formula; space group; method; result
orthorhombic CaMg2Au; Cmcm, no. 63; r2SCAN meta-GGA; magnetic moment 0.00 μB per atom
hexagonal ArAs2; P63/mmc, no. 194; r²SCAN+rVV10; calculated direct band gap 2.34 eV